First-principles data

At the r2SCAN+U level, the (100) BeCo8Nb8O48Sr15 surface in P1 (non-spin-polarized) shows a surface energy of 1.3 J/m².

At the r2SCAN+rVV10 level, the (230) Mg4Se3Te surface in Pmn2_1 shows a surface energy of 0.6 J/m².